Simulation summary

Y₂MoTiO₇ [I4₁/a], random substitutional alloy by HSE06 -> calculated VBM–CBM gap 1.4 eV